Calculated properties

cleavage of SiH3Cl* into SiH2Cl* + H* on a NbSi2(10-12) slab terminated by Si and pre-covered by 7.8 CH3O per nm², 1.53 nm² surface supercell
functional: optB88-vdW//rev-vdW-DF2
remark: the same calculation in rev-vdW-DF2 missed its lab check on clean surfaces' barriers; the surface itself rearranges; the layer rearranges into a higher form than its reference, and a lower one may exist; the barrier may be far too high, as the top wasn't joined to the reactant; no saddle, as the path falls straight to the products
E_max(proposed path) − E(separately adsorbed products): 0.72 eV
apparent barrier along the proposed path, referenced to the gas-phase reactant: 0.63 eV